First-principles data

formula; symmetry; case; method; remark; result
first transition state in the aqueous cleavage of the Sn-O bond of Sn(OH)3-OGa(OH)2(H2O) (a cluster model of an oxide of In, Ga, Zn or Sn, such as IGZO or ITO) by HF; -; "3 further explicit waters, etchant at 1 mol/L, a path on which the metal first binds the new group; at this point: Sn-F forms"; ωB97M-V/SMD//B3LYP-D4; -; "bond order (Wiberg) of the Sn–O linkage to the departing fragment 0.41; partial charge on the central Sn from IAO population analysis 2.00 e; leaving O atom charge (IAO) -0.83 e; Wiberg bond order of the Sn–F bond being formed 0.04"
rock-salt LuS; Fm-3m; r2SCAN structure; r2SCAN + Boltzmann transport with a constant mean free path; this method missed its lab check; initial slope dρ_H/dB of the ordinary Hall resistivity at 295 K (negative if electron-like) -1.90 ×10⁻¹⁰ m³/C
gaseous MoCp(CO)3; -; name: tricarbonyl(cyclopentadienyl)molybdenum; binary-encounter-Bethe (BEB) theory on Hartree-Fock orbitals with an ωB97M-V threshold; "not checked against measurements; its ionization threshold is unsure; Hartree-Fock's electronic state may differ from DFT's"; "total EI cross section (8 eV) 0.0351 Å²; total EI cross section (10 eV) 0.641 Å²; total EI cross section (12 eV) 1.89 Å²; total EI cross section (15 eV) 3.63 Å²; total EI cross section (20 eV) 7.52 Å²; total EI cross section (30 eV) 14.5 Å²"
alpha-GeTe; -; carbon-on-tellurium substitution (CTe); r2SCAN+rVV10 with HSE06 band edges + a hydrogenic model with r2SCAN's band mass; "spin-orbit coupling matters here, and is left out; this method missed its lab check"; "charge-state transition level (0/-) referenced to the VBM 0.00 eV; charge-state transition level (0/-) under the CBM 0.72 eV; charge-state transition level (-/2-) referenced to the VBM 0.00 eV; charge-state transition level (-/2-) under the CBM 0.72 eV"
the gas-phase ion-pair formation e⁻ + WO2H2 → W(O)H2⁺ + O⁻ + e⁻; -; -; PBE0-D3(BJ)//ωB97X-D3(BJ); not checked against measurements; thermochemical threshold at 0 K 14.33 eV
amorphous Al2O3 film surface with an areal OH density of 7.2/nm²; -; "MoO2Cl2 adsorbed on a full inhibitor layer of hexamethyldisilazane (bound by SiMe3(NHSiMe3) + H* → SiC3H9* + SiC3H11N; 2.7 per nm²), surface cell area 1.11 nm²"; r2SCAN+rVV10; "not checked against measurements; one patch of a glass that a learned potential made; the slab has a lower form"; molecular adsorption energy, E(surface + molecule) − E(surface) − E(molecule) -0.61 eV
α-cristobalite SiO2(101) with a surface F concentration of 4.9 × 10¹⁴ atoms/cm²; -; "etch step (*O)SiF3 + HF(g) + HF(g) → *OH + HF(g) + SiF4(g) (HF breaking the last Si-O back bond, with a second HF as the proton's relay; once the site has reacted with 2 HF), cell area 1.63 nm²"; r2SCAN+rVV10; this method missed its lab check on barriers; "ΔE‡ measured from the separated reactants 0.19 eV; Ea,rev (from adsorbed products) 1.03 eV"
aqueous cleavage of the Si-O bond of SiF2-O in the ring SiF2O(SiH2O)3 (a cluster model of SiO2) by F⁻; -; extra explicit waters: 3, etchant: 1 M, mechanism: associative; B3LYP-D4/C-PCM; this method missed its lab check; rise in G at 25 °C evaluated between the same two points as the ωB97M-V barrier 48.8 kJ/mol